Simulation summary

Within r²SCAN, C3 Hf2 V1 (No. 10) is found to have a lattice constant a of 5.491 Å, a unit-cell edge length b of 3.185 Å, a cell length c of 7.767 Å and a ∠(a, c) of the conventional cell of 90.18 °.
Within PBE, the (100) surface of W3GeSi5 (Fmm2) (9.1 Å film) is found to have a workfunction of 4.35 eV.